## m-hafnium(IV) oxide, Sr_Hf-Sr_Hf complex
HSE06 results
remark: the host may rearrange around Sr_Hf–Sr_Hf(+1); a lower state of Sr_Hf–Sr_Hf(+1) may be missing
total magnetic moment in charge state +1: 1 μB

## α-quartz SiO2 [P3221], Hf on Si's site next to Hf on Si's site
HSE06 results
total magnetic moment in charge state +1: 1 μB
total magnetic moment in charge state 0: 0 μB
total magnetic moment in charge state -1: 1 μB

## monoclinic zirconium(IV) oxide, Cl_O-Va_Zr complex
HSE06 results
remark: Cl_O–v_Zr can rearrange into a lower defect
total magnetic moment in charge state -1: 0 μB
total magnetic moment in charge state -3: 0 μB